First-principles data

V4Mo5(110) [I4/mmm, No. 139] (12.9-Å-thick slab) was studied in DFT (r2SCAN), where its computed VBM–CBM gap equals 0.00 eV.

The (11-20) surface of RbWCl6 [R-3m] (9.5 Å film) was studied in hybrid DFT (HSE06), where its computed VBM–CBM gap equals 0.00 eV.

Within SCAN+rVV10, the (11-20) surface of PdSnSe2 [R-3m] (5.9 Å film) is found to have a computed VBM–CBM gap of 0.00 eV.

Within hybrid DFT (HSE06), HfPd2Cu [P4/mmm] is found to have a computed VBM–CBM gap of 0.00 eV.

Within hybrid DFT (HSE06), NiSeS(001) [P213, No. 198] (8.5-Å-thick slab) (remark: doubtful) is found to have a computed VBM–CBM gap of 0.36 eV.

Within rev-vdW-DF2, Sn2TiTe5Se [Cm, No. 8] is found to have a computed VBM–CBM gap of 0.00 eV.

Within hybrid DFT (HSE06), ZrRuRhGa(110) [F-43m, No. 216] (6.6-Å-thick slab) is found to have a computed VBM–CBM gap of 0.00 eV.

ullmannite-type IrBiSe(001) (9.4-Å-thick slab) was studied in hybrid DFT (HSE06), where its computed VBM–CBM gap equals 0.46 eV.

Within PBEsol+DMFT, Ir5RhAl6 [Cmmm, No. 65] is found to have a computed VBM–CBM gap of 0.00 eV.

Within hybrid DFT (HSE06), a (110) film of MgInSnBi (about 7 Å thick (on the ordered crystal's own axes)) is found to have a computed VBM–CBM gap of 0.00 eV.

Experiment gives Si (Fd-3m) a band gap of 1.14 eV (undoped). Si [C2/m] was studied in DFT (LDA), where its computed VBM–CBM gap equals 0.55 eV.

ordered PbS0.2Se0.6Te0.2 [I4mm, No. 107] was studied in hybrid DFT (HSE06), where its computed VBM–CBM gap equals 0.82 eV.

Mg6Si2N(111) [Fm-3m, No. 225] (9.8-Å-thick slab) was studied in hybrid DFT (HSE06), where its computed VBM–CBM gap equals 0.58 eV.

ZrNiBi [Cmcm, No. 63] was studied in rVV10, where its computed VBM–CBM gap equals 0.00 eV.

The (11-20) surface of Ga3AlP2Sb2 [P3m1] (6.1 Å film) was studied in hybrid DFT (HSE06), where its computed VBM–CBM gap equals 1.03 eV.

In experiments on PdSe2 (orthorhombic, Pbca), the band gap is 0.4 eV (polycrystal, thermal gap, p-type). Within hybrid DFT (HSE06), 1T-palladium diselenide(11-20) (7.5-Å-thick slab) is found to have a computed VBM–CBM gap of 0.00 eV.

VMo4Ge3 [I4/mcm, No. 140] was studied in vdW-DF3-opt1, where its computed VBM–CBM gap equals 0.00 eV.

Within hybrid DFT (HSE06), TiTa5Ge3 [R3, No. 146] is found to have a computed VBM–CBM gap of 0.00 eV.

An ultrathin sheet of SbSe2 [C2/m, No. 12] (4-layer) was studied in TASK, where its computed VBM–CBM gap equals 1.50 eV.

Within PBEsol+DMFT, LiBa2RuO6 [Fm-3m, No. 225] is found to have a computed VBM–CBM gap of 0.00 eV.

Within DFT-PBEsol, YbRu2Si2 [I4/mmm, No. 139] is found to have a computed VBM–CBM gap of 0.00 eV.

Within HSE12s, Ag3Zn3In(0001) [P63/m, No. 176] (7.0-Å-thick slab) is found to have a computed VBM–CBM gap of 0.00 eV.

Within hybrid DFT (HSE06), PtPdTe2Se2 [P21/c] is found to have a computed VBM–CBM gap of 0.00 eV.

TaNbMoMn(110) [P4mm, No. 99] (8.8-Å-thick slab) was studied in hybrid DFT (HSE06), where its computed VBM–CBM gap equals 0.00 eV.